DFT results

HSE06 run on francium zinc arsenide (Fr4ZnAs2) (space group R-3m, #166) finished: largest normal-mode wavenumber at the simulation cell's Brillouin-zone center = 312.6 cm⁻¹
HSE06 run on rubidium lithium cadmium sulfide (RbLiCdS2) (space group I-4m2, #119) finished: calculated VBM–CBM gap = 3.02 eV
rev-vdW-DF2 run on TiTaB2 (space group Amm2) finished: density of states N(E) averaged over approximately EF ± 0.2 eV = 0.385 states/eV per atom, average vF = 4.602 10⁵ m/s
r2SCAN run on YScAg4 intermetallic (space group C2/m, #12), (010) biaxial strain, ε = +1% finished: average volume per atom = 20.1 Å³/atom
r2SCAN run on InZnAsSe (space group R3m, #160), (0001) biaxial strain, ε = -0.5% finished: E(ε) − E(0) = 0.522 meV/atom, average in-plane stress (tensile positive) = -0.609 GPa
PBEsol run on Au2Ag3 intermetallic (space group R-3m, #166) finished: single-crystal elastic constant C33 = 207.9 GPa, single-crystal elastic constant C44 = 27.46 GPa, Poisson's ratio from the Hill-averaged bulk and shear moduli = 0.390, vL (polycrystal) = 3.630 km/s, transverse acoustic velocity vT in polycrystalline form = 1.540 km/s, θD from elastic constants = 202.6 K
GAM run on Pb2Sn2SeSTe2 (space group P2/m) (remark: doubtful) finished: electron effective mass = 0.14 m₀
M08-SO run on Zn5S2Se2Te (space group Imm2) finished: calculated smallest valence-to-conduction band gap at the same k-point = 3.708 eV